ωB97M-V//ωB97X-D3(BJ) predicts that the gas-phase oxidative addition IrCl3 + CH3OH → IrH(CH3O)Cl3 has a Eckart tunneling factor at the highest transition state (100 °C) of 4, a Eckart tunneling factor at the highest transition state (200 °C) of 2.3, a Eckart tunneling factor at the highest transition state (300 °C) of 1.7 and a Eckart tunneling factor at the highest transition state (400 °C) of 1.5.
HSE06 on r2SCAN geometries predicts that amorphous 2:3:1 indium-gallium-zinc oxide (free of defects) (remark: such values missed their lab check; a learned potential made the glass) has a mean size of the quadrupole coupling C_Q of ⁶⁷Zn (highest of 8 quenched samples) of 23.7 MHz, a scatter (1σ) of the mean size of the quadrupole coupling C_Q of ⁶⁷Zn (over 8 quenched samples) of 1.2 MHz, a mean size of the quadrupole coupling C_Q of ⁷¹Ga (mean over 8 quenched samples) of 16.5 MHz, a mean size of the quadrupole coupling C_Q of ⁷¹Ga (lowest of 8 quenched samples) of 14.1 MHz, a mean size of the quadrupole coupling C_Q of ⁷¹Ga (highest of 8 quenched samples) of 18.4 MHz and a scatter (1σ) of the mean size of the quadrupole coupling C_Q of ⁷¹Ga (over 8 quenched samples) of 1.5 MHz.
PBEsol predicts that layered hexagonal (held flat) Al0.75Sc0.25N with O on 6.25% of the anion sites and compensating vacancies on 2.08% of the cation sites (clamped to the wurtzite phase's (0001) plane at -2% biaxial strain, one quasi-random Al35Sc12N45O3 cell) (remark: not checked against measurements) has a lattice constant a of 3.163 Å and a lattice constant c of 4.554 Å.
harmonic transition-state theory on RPBE//rev-vdW-DF2 predicts that the dissociation step *Hf(HBr)NBr2 → *HfNBr2 + *HBr on the (100) facet of HfN terminated by both Hf and N (remark: freeing the products takes more than this barrier; a reactant or product has no intact minimum) has a log10 of the forward rate constant in s⁻¹ (200 °C) of 12.1, a log10 of the forward rate constant in s⁻¹ (300 °C) of 12.1 and a log10 of the forward rate constant in s⁻¹ (400 °C) of 12.2.
ωB97M-V/C-PCM//B3LYP-D4 gives the cleavage of the Si–Si bond in the Si cluster model SiF3-SiH(SiH3)2 by aqueous F⁻ (3 additional explicit H₂O, etchant at 1 mol L⁻¹, associative reaction path) (remark: this method missed its lab check; in ωB97M-V/SMD it lies below a neighboring minimum, so is no barrier from that side) a Gibbs energy of the fourth transition state relative to the separated reactants (2 H transfers, 25 °C) of 1.8 kJ/mol.
binary-encounter-Bethe (BEB) theory on Hartree-Fock orbitals with an ωB97M-V threshold predicts that gaseous Te(NMe2) (name: (dimethylamido)tellurium) (remark: this method missed its lab check; its ionization threshold is unsure) has a peak total electron-impact ionization cross section of 13.2 Å².
PBEsol on rescaled r2SCAN geometries predicts that a free-standing 0.56 nm diameter [110] nanowire of cubic Al2Pt (Fm-3m, cubic) (6-atom Al4Pt2 repeat unit, axial transport at 300 K) (remark: not checked against measurements; partly reconstructed from the ideal cut; very sensitive to the Fermi level) has a ballistic conductance (Fermi level shifted by -0.2 eV) of 1.56 G₀, a ballistic conductance (Fermi level shifted by -0.1 eV) of 1.60 G₀, a ballistic conductance (Fermi level shifted by +0.1 eV) of 3.49 G₀ and a ballistic conductance (Fermi level shifted by +0.2 eV) of 2.74 G₀.
r²SCAN predicts that As on Ge's site next to P on Ge's site in diamond-cubic Ge (Fd-3m) (at the measured lattice, charge 0, C3v symmetry, local vibrational mode: the only one, 2-fold degenerate) has a harmonic wavenumber of 387 cm-1 and a harmonic wavenumber (64-site cell, one k-point) of 396 cm-1.
r²SCAN predicts that Pt dissolved interstitially in a-SiCN:H with 39% H (cell average, taking the minimum-energy configuration from each cell) (remark: not checked against measurements; the glass is a bond-switching model; charge or spin leaves the guest in some cells; inside a band) has a transition level above valence band (+3/+2) of -1.18 eV.
r²SCAN predicts that diffusion of interstitial Na in sphalerite (ZnS) (path: the lowest for long-range travel, charge +1) (remark: not checked against measurements) has a migration barrier at a hydrostatic volume change of -1.5% of 1.038 eV, a migration barrier at a hydrostatic volume change of +1.5% of 0.919 eV, a migration barrier at -2% biaxial strain in the (001) plane in the most favourable orientation of 1.004 eV, a migration barrier at +2% biaxial strain in the (001) plane in the most favourable orientation of 0.863 eV, a migration barrier at -1% strain under uniaxial stress along [110] in the most favourable orientation of 0.958 eV and a migration barrier at +1% strain under uniaxial stress along [110] in the most favourable orientation of 0.909 eV.
optB88-vdW//rev-vdW-DF2 gives the reaction Hf(CH3)2Cp2(g) + 4 SiH3Cl(g) → HfSi(s) + 2 SiCl2(g) + 6 C2H4(g) + SiH4(g) (remark: this method missed its lab check, putting depositions too far uphill) an electronic reaction energy of 4.12 eV, a reaction free energy with each gas at 1 bar (200 °C) of 1.29 eV, a reaction free energy with each gas at 1 bar (300 °C) of 0.65 eV and a reaction free energy with each gas at 1 bar (400 °C) of 0.02 eV.
HSE06 gives B on Si's site next to Se on Si's site in diamond cubic Si (Fd-3m) (in its lowest form at each charge) a relaxation volume (charge 0) of -12.0 Å³, a slope of the formation energy with tensile biaxial strain in the (001) plane (charge 0) of 92 meV/%, a slope of the formation energy with tensile strain under uniaxial stress along [110] (charge 0, minimum over orientations) of 35 meV/% and a slope of the formation energy with tensile strain under uniaxial stress along [110] (charge 0, maximum over orientations) of 51 meV/%.
a mean-field microkinetic model on rev-vdW-DF2 (worse than guessing on published processes) gives thermal ALD of CuAl on Al/Cu-terminated η2-CuAl(001) (axes b < c < a) from [Cu(Me-amd)]2, then AlCl3, then H2 (doses: 10 Pa for 2 s then 100 Pa for 10 s then 100 Pa for 10 s, with 5 s purges, Me-amd: N,N'-dimethylacetamidinate) (remark: this model missed its lab check; growth from the precursor alone may be false; the precursor already loosens a ligand as it lands; the model has no sink for the precursor's carbon, so any that stays limits growth; saturation is unsure, as dense layers rebuild the surface; self-limited growth, off the film's composition, with solid C favoured) a net Al growth per cycle (200 °C) of 0.00 atoms/nm² and a net Cu growth per cycle (200 °C) of 2.4 atoms/nm².
harmonic transition-state theory on RPBE//rev-vdW-DF2 gives the formation of SiCl3* and H* from SiHCl3* on the Co/Si-terminated CoSi(100) slab with PF3 preadsorbed at a surface density of 4.3 nm⁻² (supercell area of 1.17 nm²) (remark: may be too fast, as any rise to the separated fragments isn't counted) a log10 of the reaction probability per collision from the gas (300 °C, if the layer doesn't block it) of -18.0.
ωB97M-V//ωB97X-D3(BJ) gives the gas-phase dissociative electron attachment e⁻ + SeMe(OtBu) → SeMe⁻ + OtBu (remark: not checked against measurements) a thermochemical threshold energy at 0 K of 0.60 eV.
r²SCAN predicts that Zr-site vanadium in monoclinic ZrO2 (P21/c, monoclinic) (lowest-energy structure taken separately for each charge) (remark: the supercell may bias an open shell's anisotropy; not checked against measurements) has a lowest principal value of the elastic dipole (positive if it expands the crystal) (charge 0) of -11.0 eV, a middle principal value of the elastic dipole (positive if it expands the crystal) (charge 0) of -7.7 eV and a highest principal value of the elastic dipole (positive if it expands the crystal) (charge 0) of -5.0 eV.
HSE06 on r2SCAN geometries predicts that an In atom (bonded to 5 O; 2.32 Å from the defect) at an O vacancy holding two H (charge +2; as one H on metal and a hydroxyl; the missing O was bonded to 1 In and 2 Ga; nearest metals Ga at 1.8 Å, Ga at 1.9 Å, In at 2.3 Å, Ga at 3.1 Å and Ga at 3.3 Å) in amorphous oxide of In and Ga in the atomic ratio 1:5 (remark: such values missed their lab check, which had only other elements; a learned potential made the glass) has a quadrupole coupling C_Q of ¹¹⁵In of -121 MHz.
r²SCAN predicts that an O atom (bonded to 1 In, 1 Ga and 2 Zn; 3.85 Å from the defect) at an O vacancy holding two H (charge +2; as one H on metal and a hydroxyl; the missing O was bonded to 4 In; nearest metals In at 2.2 Å, In at 2.2 Å, In at 2.5 Å, Zn at 3.0 Å and In at 3.1 Å) in amorphous 2:1:3 indium-gallium-zinc oxide (remark: such values missed their lab check; a learned potential made the glass; includes a lasting rearrangement of the glass) has a quadrupole coupling C_Q of ¹⁷O of -2.97 MHz and a field-gradient asymmetry η of 0.89.
HSE06-D3(BJ)//r2SCAN+rVV10 gives the reaction O-Sn(OMe)3* + H2O → O-Sn(OH)(OMe)2* + MeOH (co-reactant's ligand exchange; following O-H* + Sn(OMe)4 → O-Sn(OMe)3* + MeOH; the grafted Sn is bonded to one O and one OH of the surface) on α-cristobalite SiO2(101) at a hydroxyl coverage of 4.9 nm⁻² (one OH per silanol Si) (cell area 1.63 nm²) a lowest unoccupied level of the slab (after the step, with any gaseous product gone, relative to vacuum) of -2.47 eV.
HSE06-D3//r2SCAN+rVV10 predicts that GaMe3 adsorbed on GaN(10-10), with one F on each top Ga and one H on each top N (coverage 1.01 per nm², reacted: split into GaC2H6F (with F from the surface, on F) and CH3 (on Ga), 1 Ga-C bond opened) (remark: not checked against measurements; other products may be lower) has a reactive adsorption energy from the gas (negative if exothermic) of -1.75 eV.
harmonic transition-state theory on rev-vdW-DF2 gives the reaction chd* → cyclo[CH2CHCHCHCHCH]* + H* on Ru(0001) precovered with 2.5 acac per nm² (1.59 nm² cell, acac: acetylacetonate, chd: 1,3-cyclohexadiene) (remark: this method missed its lab check on clean surfaces' barriers; any barrier to entering the layer is left out; may be too fast, as any rise to the separated fragments isn't counted) a log10 of the reaction probability per collision from the gas (300 °C, if the layer doesn't block it) of 0.0.
HSE06 predicts that a Ge vacancy near the interface of pseudomorphic Ge on Si(001) (5.1 Å into the Ge from interface 1, at a site bonded to 4 Ge) (remark: one site in one model; this method missed its lab check) has an isotropic Ge-73 hyperfine coupling of the atom with the most spin (charge state -1) of -221.0 MHz.
HSE06 on r2SCAN geometries gives an O atom (bonded to 2 In and 2 Zn; 2.81 Å from the defect) at an O vacancy holding one H (charge +1; as H on metal; the missing O was bonded to 2 In and 2 Zn; nearest metals Zn at 2.0 Å, In at 2.1 Å, Zn at 2.1 Å, In at 2.5 Å and Zn at 2.9 Å) in amorphous In-Zn oxide (In:Zn = 1:2) (remark: such values missed their lab check; a learned potential made the glass) a quadrupole coupling C_Q of ¹⁷O of -2.58 MHz.
LDA predicts that cation–anion codoped Pca2₁ ZrO2 (Nb on 6.25% of cation sites, N on 3.12% of anion sites) (zero stress, single Zr30Nb2O62N2 SQS, homogeneous polarization switching via Pbcm, O ions crossing the cation planes) (remark: not checked against measurements) has a switching barrier of 130.0 meV per formula unit, an energy of the reversed state relative to the start, with the dopants left in place of 5.5 meV per formula unit and a spontaneous polarization (half the charge switched along c) of 65.9 μC/cm².